At the PET-MAD-S 1.6+D3(BJ) (machine-learned potential) level, ordered AlP0.875As0.125 in F-43m, no. 216 shows a bulk modulus of 81 GPa.
According to PBEsol+DMFT, BNi2 in I4/mcm, no. 140 (uniaxially strained by -2.4% along [001]) has a largest lasting moment of a d shell in the paramagnet of 0.082 μB, a largest instantaneous moment of a d shell of 1.039 μB and a mass enhancement of the quasiparticles of 1.370.